DFT results

the Σ55 (756)[11-2] symmetric tilt grain boundary in fcc Rh by r²SCAN -> d_min(Rh-Rh) 2.46 Å